Calculated properties

[HSE06 hybrid DFT] MoWS2Se2, 2D sheet (remark: doubtful): conduction band minimum below the vacuum level = 3.43 eV
[DFT-LDA] intermetallic Co2Pt4AuCu (space group P4mm): density of states within about 0.4 eV of the Fermi energy = 1.050 states/eV per atom, degree of spin polarisation around E_F = -32.86 %, maximum atom-resolved spin moment = 1.815 μ_B
[DFT (PBEsol)] VSnO4 (vanadium tin oxide) (space group I41md), (110) face, 9.2 Å thin film: net magnetic moment μ = 0.09 μ_B/atom
[PET-OMat-S (machine-learned potential)] Ti8C3N2 (space group C2/m), Bi substituting for Ti (next to 3 C and 1 N), 1 in 16: substitution energy = 5.52 eV
[TM] Mo2V2S4Te3Se (space group Pm): net magnetic moment μ = 0.14 μ_B/atom
[DFT (PBEsol)] PtTe2 (platinum ditelluride) (space group Pnma): density of states within about 0.4 eV of the Fermi energy = 0.407 states/eV per atom
[r2SCAN meta-GGA] intermetallic Y4AgAl3(110) surface (space group P4/mmm), 7.5 Å thin film: average distance from each atom to its closest neighbor = 3.082 Å, extent of the slab's atomic coordinates along the surface normal = 5.292 Å, closest atom–atom distance = 2.958 Å
[r²SCAN+D3(BJ)] CuAsF5 (space group C2/c), 2D sheet, 1 monolayer (remark: not the ground state; doubtful): conduction-band effective mass = 1.82 m₀